Compound, Space group, Case, Functional, Remark, Result
rhombohedral TiBiAl2O6, R3, -, PBEsol+DMFT, -, largest persistent d-electron local moment in the paramagnet 0.971 μ_B; maximum instantaneous local moment of a d shell 1.305 μ_B
(100) tetragonal Ta4Ru surface, I4/m, 7.2 Å thick, DFT-r2SCAN, -, density of states within about 0.2 eV of the Fermi energy 0.778 states/eV per atom
cubic VMo, Fd-3m, "neutral vacant Mo site (Va_{Mo}), 32-atom host supercell, V-rich regime", PET-OMat-S (machine-learned potential), -, formation energy E_f 3.4 eV
cubic ScZrIrAg, F-43m, "neutral vacant Ag site (Va_{Ag}), 32 atoms per supercell", MS-PBEl, -, density of states within about 0.4 eV of the Fermi energy 0.717 states/eV per atom
tetragonal NbW5Mo4, P4/mmm, -, DFT-r2SCAN, -, cell volume per atom 16 A^3/atom
triclinic Ti8Ta2C5, P-1, "vanadium dopant on a Ti site (site 2 of 4), site fraction 1/16", DFT-r2SCAN, -, density of states within about 0.4 eV of the Fermi energy 0.627 states/eV per atom
Ba4TaRu3O12, R-3m, "neutral O vacancy (next to 2 Ru), 40-atom cell, from the pure elements", DFT-r2SCAN, -, formation energy E_f 3.6 eV
CsTaI6, C2/c, "neutral I vacancy (site 1 of 3), 32-atom cell", DFT-PBEsol, -, net μ_spin per cell 1 μ_B; maximum spin magnetic moment on a single atom 0.447 μ_B
monoclinic Ti3VSi8, C2, "Ga dopant on a Si site (Ga_{Si}) (site 5 of 6), site fraction 1/24", rev-vdW-DF2, -, density of states within about 0.4 eV of the Fermi energy 0.357 states/eV per atom
Ca4AsP7, Cm, -, DFT-r2SCAN, "doubtful: the cells may differ in a second way, such as a distortion that only some of them made, so their differences needn't come from the stated change", bulk modulus K 57 GPa
triclinic GaAl2N2As, P1, "neutral vacant Al site (Va_{Al}) (next to 1 N), 24 atoms per supercell", optB88-vdW, -, density of states within about 0.4 eV of the Fermi energy 0.184 states/eV per atom
tetragonal LaSb2O4I, P4/mmm, -, DFT-PBEsol, -, cell volume per atom 18 A^3/atom
rhombohedral Pt3Se4, R-3m, "neutral vacant Pt site (Va_{Pt}) (next to 6 Se), 28 atoms per supercell", HSE03, -, density of states within about 0.4 eV of the Fermi energy 0.358 states/eV per atom
tetragonal Li2CuAsS4, I-42m, "Cl dopant on a S site (Cl_{S}), site fraction 1/20", DFT-PBEsol, doubtful, calculated maximum gap around the Fermi energy 0.556 eV
orthorhombic CaTl2O4, Cmcm, "In dopant on a Tl site (In_{Tl}), site fraction 1/12", DFT (LDA), -, calculated energy gap between occupied and unoccupied states 0.109 eV
orthorhombic Mg2C3 (magnesium sesquicarbide), Pnnm, "Re dopant on a Mg site (Re_{Mg}), 6.25% Re-doped", DFT-r2SCAN, -, "cell length a 5.254 angstrom; b lattice parameter 6.440 angstrom; lattice parameter c 3.677 angstrom; doped-site bond distance d_avg, averaged over the 5 nearest neighbours 2.098 angstrom; relative change in volume per atom -0.679 %"